Calculated properties

crystal	space group	functional	result
CsPO₂F₂	Pnma, orthorhombic	r2SCAN	field gradient Vzz (Cs) 2.78 ×10²¹ V/m²; field gradient's asymmetry (Cs) 0.79; quadrupole coupling size (Cs) 0.230 MHz; highest NQR line (Cs) 0.046 MHz; field gradient Vzz (P) -10.4 ×10²¹ V/m²; field gradient's asymmetry (P) 0.46
orthorhombic LaBO₃	-	r2SCAN	formation energy -3.34 eV per atom